Simulation summary

According to PBEsol, Cd2SSe [P-4m2, No. 115] (+4.5% biaxial strain in (001), no Poisson relaxation) has a mean nearest-neighbour distance of 2.640 Å, a smallest first-neighbour distance of sulfur of 2.620 Å and a longest S bond length in the first coordination shell of 2.620 Å.
According to PBE, Ti3NbSi2Ge2 [Pmmm, No. 47] (uniaxially strained by +2.25% along [010], zero transverse strain) (remark: doubtful: the k-mesh, or the interpolation on it, may be too coarse) has a mean density of states in a window of roughly ±0.2 eV centred on EF of 0.612 states/eV per atom.
At the SevenNet-l3i5 (machine-learned potential) level, the hafnium titanium nitride Hf4TiN5 [R-3m, No. 166] shows an average volume per atom of 11.3 Å³/atom.
According to PET-OMat-S (machine-learned potential), α-quartz GeO2 [P3221] (-1.2% biaxial strain in the (0001) plane) has a strain energy of 0.923 meV per atom and a direction-averaged in-plane stress σip (positive for tension) of -0.857 GPa.
At the r2SCAN level, NaBiTi2O6 [R3] (remark: doubtful) shows a min. NN distance for Bi of 2.311 Å.
According to PBE, the Ta-Ag compound TaAg3 [Pm-3m, No. 221] (uniaxial [111] strain of -3%) has a cell parameter a of 4.154 Å, a ρ_calc of 11.70 g/cm³, a mean nearest-neighbour distance of 2.897 Å, a smallest first-neighbour distance of silver of 2.897 Å, a longest Ag bond length in the first coordination shell of 2.978 Å and an average Poisson strain of 1.139 %.
At the PBE+D3(BJ) level, the lead vanadium oxide PbVO3 [P4mm, No. 99] (magnetic moments reversed on every other (100) plane) (remark: doubtful) shows an energy relative to the ferromagnetically initialized configuration of -6.57 meV per V atom.
At the revPBE+D3(BJ) level, the cesium lutetium silver iodide Cs2LuAgI6 [Fm-3m, No. 225] shows a calculated VBM–CBM gap of 2.21 eV.
At the PBEsol level, niobium diarsenide [I4/mmm, No. 139] shows an incompressibility of 154 GPa.
At the PBE level, a sheet of SnSe2 shows a VBM depth below vacuum of 6.04 eV.
According to PBE, the cesium lithium indium bromide Cs2LiInBr6 [I4/mmm, No. 139] has an average volume per atom of 34.0 Å³/atom.
At the HSEsol level, the titanium platinum silicide TiPtSi [Pnma, No. 62] shows a calculated VBM–CBM gap of 0.00 eV.